Ta2Si(101) (I4/mcm)/AlGaN2(110) (Pmc21) [wurtzite (10-10)] contact | r2SCAN+rVV10 with HSE06 band edges (remark: this method failed a lab check: a barrier's change between two metals on one substrate) | electron barrier: 1.75 eV | hole barrier: 2.64 eV
AlMg2CuS4 (space group Pmn21, No. 31) | DFT (r2SCAN) | energy of formation: -1.30 eV per atom